Simulation summary

gas-phase reaction ZrCl3Br → ZrCl2Br + Cl
functional: PBE0-D3(BJ)
Zr-Cl distance to the leaving ligand in the reactant: 2.315 Å
total Wiberg-Mayer bond order to the leaving ligand: 1.07
relaxed force constant of the bond that breaks: 249 N/m
Bader charge on the leaving ligand in the reactant: -0.59 e
electronic dissociation energy to unrelaxed fragments: 501 kJ/mol